DFT results

Within r²SCAN+rVV10, XeF₂ on the fluorinated (111) surface of bixbyite In₂O₃ carrying 3.4 bridging F atoms per nm² (0.56 intact molecules per nm²) (remark: at best metastable, as a reacted form is lower in r2SCAN+rVV10) is found to have a deformation energy of the surface of 0.07 eV, a deformation energy of the adsorbate of 0.07 eV, an interaction energy of the deformed adsorbate and surface of -1.01 eV, a nonlocal dispersion term of the adsorption energy of -0.22 eV, a zero-point energy change on adsorption of 0.02 eV and a highest harmonic wavenumber of the adsorbate of 555 cm-1.
Within r²SCAN+rVV10, CO on the bare InAs(110) surface (0.64 intact molecules per nm²) is found to have a deformation energy of the surface of 0.02 eV, a deformation energy of the adsorbate of 0.00 eV, an interaction energy of the deformed adsorbate and surface of -0.39 eV, a nonlocal dispersion term of the adsorption energy of -0.10 eV, a zero-point energy change on adsorption of 0.03 eV and a highest harmonic wavenumber of the adsorbate of 2198 cm-1.